Calculated properties

InF3 (01-12) surface, ligand transfer F* + HI → I* + HF, which hands I to a top In atom (originally bonded to 6 F), surface unit cell of 1.17 nm² / rev-vdW-DF2//r2SCAN+rVV10 (remark: not checked against measurements) / energy of the deepest well located, relative to the separated reactants -1.72 eV / ΔE_rxn from the most strongly bound state found to the separated products 1.06 eV